Computed values

Q: What does r2SCAN molecular dynamics give for one impact of a neutral 4 eV Xe atom on uncovered Pt(111) substrate (polar angle of incidence 45°, impact parameters of 1.63 Å and 1.95 Å with respect to two first-layer Pt atoms, surface temperature 0 K, depth counted downward from the top host atom) (remark: one trajectory, not a mean)?
A: The projectile dNN (t = 1.3 fs) is 4.45 angstrom, the projectile dNN (t = 27.2 fs) is 3.98 angstrom, the projectile dNN (t = 53.7 fs) is 3.54 angstrom, the projectile dNN (t = 80.1 fs) is 3.18 angstrom, the projectile dNN (t = 107 fs) is 2.94 angstrom and the projectile dNN (t = 135.9 fs) is 2.65 angstrom.